Simulation summary

According to HSE06 hybrid DFT, a H–Al defect pair (H_i–Al_Si) in alpha-quartz SiO2 [No. 154] (charge +1, spin 1/2, about C1 symmetry, nucleus: O with 1 Si at 1.67 Å and 1 Al at 1.76 Å, with the most spin) (remark: HSE06, which gave the structure, may spread the hole too far) has a net p spin on the atom (in its PAW sphere) of 0.491 electrons.
According to HSE06 hybrid DFT, an interstitial C atom (C_i) in monoclinic HfO2 (charge +3, spin 1/2, about C1 symmetry, nucleus: O with 4 Hf at 2.10 to 2.26 Å, 3.01 Å from the atom with the most spin) (remark: this charge is never the stable one) has a net p spin on the atom (in its PAW sphere) of 0.012 electrons.